Compound  System  Functional  Remark  Result
amorphous 4:1:1 indium-gallium-zinc oxide  Zn atom (bonded to 3 O; to 4 O without the defect; 2.52 Å from the defect) at an O vacancy holding one H (charge +1; as H on metal; the missing O was bonded to 3 In and 1 Zn; nearest metals In at 2.2 Å, In at 2.3 Å, Zn at 2.5 Å, In at 2.6 Å and Ga at 3.3 Å)  HSE06 on r2SCAN geometries  such values missed their lab check; a learned potential made the glass  ⁶⁷Zn quadrupolar coupling constant C_Q 55.0 MHz
amorphous 2:1:3 indium-gallium-zinc oxide  Zn atom (bonded to 5 O; 2.54 Å from the defect) at interstitial H (charge -1; as a hydroxyl; nearest metals Zn at 2.3 Å, Zn at 2.4 Å, Zn at 2.5 Å, Zn at 2.6 Å and In at 2.8 Å)  LAK on r2SCAN geometries  such values missed their lab check; a learned potential made the glass; metals trap two of the electrons, and in HSE06 such forms are almost never as stable as charge +1; includes a lasting rearrangement of the glass  ⁶⁷Zn quadrupolar coupling constant C_Q 26.6 MHz
amorphous ternary oxide containing gallium and zinc in a mole ratio of 2 to 1  Zn atom (bonded to 4 O; 3.36 Å from the defect) at an O vacancy (charge 0; the missing O was bonded to 3 Ga; nearest metals Ga at 1.5 Å, Ga at 1.9 Å, Ga at 2.2 Å, Ga at 3.1 Å and Zn at 3.4 Å)  HSE06 on r2SCAN geometries  such values missed their lab check; a learned potential made the glass; includes a lasting rearrangement of the glass  ⁶⁷Zn quadrupolar coupling constant C_Q 21.8 MHz
amorphous Ga-Zn oxide (Ga:Zn = 1:5)  Zn atom (bonded to 4 O; 3.91 Å from the defect) at an O vacancy (charge +2; the missing O was bonded to 4 Zn; nearest metals Zn at 2.1 Å, Zn at 2.6 Å, Zn at 2.7 Å, Zn at 2.8 Å and Zn at 3.4 Å)  DFT-r2SCAN  such values missed their lab check; a learned potential made the glass  ⁶⁷Zn quadrupolar coupling constant C_Q -7.8 MHz; EFG asymmetry parameter η 0.53
amorphous 5:1:3 indium-gallium-zinc oxide  Zn atom (bonded to 4 O; 3.89 Å from the defect) at an O vacancy holding one H (charge -1; as H on metal; the missing O was bonded to 3 In and 1 Zn; nearest metals In at 1.6 Å, In at 2.0 Å, Zn at 2.1 Å, In at 2.7 Å and In at 3.4 Å)  LAK on r2SCAN geometries  such values missed their lab check; a learned potential made the glass; it may ionize in a larger cell; metals trap two of the electrons, and in HSE06 such forms are almost never as stable as charge +1  ⁶⁷Zn quadrupolar coupling constant C_Q 18.9 MHz
amorphous 2:1:2 indium-gallium-zinc oxide  Zn atom (bonded to 3 O; to 4 O without the defect; 1.73 Å from the defect) at an O vacancy with one H 3.5 Å away (charge -1; as H on metal; the missing O was bonded to 2 In and 1 Zn; the metals nearest to the vacant site are In at 1.6 Å, Zn at 1.7 Å, Zn at 1.8 Å, In at 3.6 Å and Zn at 4.0 Å)  LAK on r2SCAN geometries  such values missed their lab check; a learned potential made the glass; metals trap two of the electrons, and in HSE06 such forms are almost never as stable as charge +1  ⁶⁷Zn quadrupolar coupling constant C_Q -19.7 MHz
amorphous ternary oxide containing indium and zinc in a mole ratio of 1 to 2  Zn atom (bonded to 4 O; 3.93 Å from the defect) at an O vacancy (charge 0; the missing O was bonded to 2 In and 2 Zn; nearest metals In at 1.7 Å, Zn at 2.1 Å, Zn at 2.4 Å, In at 2.6 Å and Zn at 3.2 Å)  DFT-r2SCAN  such values missed their lab check; a learned potential made the glass; it may ionize in a larger cell  ⁶⁷Zn quadrupolar coupling constant C_Q 22.4 MHz; EFG asymmetry parameter η 0.26
amorphous ternary oxide containing indium and zinc in a mole ratio of 1 to 3  Zn atom (bonded to 5 O; to 4 O without the defect; 2.68 Å from the defect) at interstitial H (charge -1; as a hydroxyl; nearest metals Zn at 2.4 Å, Zn at 2.7 Å, Zn at 2.7 Å, In at 2.8 Å and In at 2.9 Å)  HSE06 on r2SCAN geometries  such values missed their lab check; a learned potential made the glass; it may ionize in a larger cell; metals trap two of the electrons, and in HSE06 such forms are almost never as stable as charge +1; includes a lasting rearrangement of the glass  ⁶⁷Zn quadrupolar coupling constant C_Q 21.4 MHz
amorphous ternary oxide containing gallium and zinc in a mole ratio of 1 to 2  Zn atom (bonded to 4 O at 1.90 to 2.00 Å), defect-free, quenched sample 7  HSE06 on r2SCAN geometries  such values missed their lab check; a learned potential made the glass  ⁶⁷Zn quadrupolar coupling constant C_Q 15.1 MHz
amorphous 5:1:6 indium-gallium-zinc oxide  Zn atom (bonded to 5 O; 3.97 Å from the defect) at interstitial H (charge +1; as a hydroxyl; nearest metals Zn at 2.5 Å, Zn at 2.5 Å, Zn at 2.5 Å, Zn at 2.6 Å and Zn at 2.8 Å)  LAK on r2SCAN geometries  such values missed their lab check; a learned potential made the glass; includes a lasting rearrangement of the glass; the sign means little, as η is near 1  ⁶⁷Zn quadrupolar coupling constant C_Q -24.9 MHz
amorphous ternary oxide containing indium and zinc in a mole ratio of 1 to 1  Zn atom (bonded to 4 O; to 5 O without the defect; 2.55 Å from the defect) at an O vacancy holding one H (charge +1; as H on metal; the missing O was bonded to 2 In and 2 Zn; nearest metals Zn at 1.9 Å, In at 2.1 Å, Zn at 2.6 Å, In at 3.0 Å and In at 3.6 Å)  DFT-r2SCAN  such values missed their lab check; a learned potential made the glass  ⁶⁷Zn quadrupolar coupling constant C_Q 20.2 MHz; EFG asymmetry parameter η 0.64
amorphous phase of InGaZnO4 (270 K/ps quench)  Zn atom (bonded to 4 O; 3.95 Å from the defect) at an O vacancy with one H 4.0 Å away (charge -1; as H on metal; the missing O was bonded to 2 In and 1 Ga; the metals nearest to the vacant site are Zn at 1.7 Å, In at 2.0 Å, In at 2.5 Å, Zn at 3.0 Å and Ga at 3.5 Å)  HSE06 on r2SCAN geometries  such values missed their lab check; a learned potential made the glass; it may ionize in a larger cell; metals trap two of the electrons, and in HSE06 such forms are almost never as stable as charge +1  ⁶⁷Zn quadrupolar coupling constant C_Q 28.2 MHz